Simulation summary

1. Ru₂MgSc [Fm-3m, #225]: r2SCAN meta-GGA calculated Eg 0.0 eV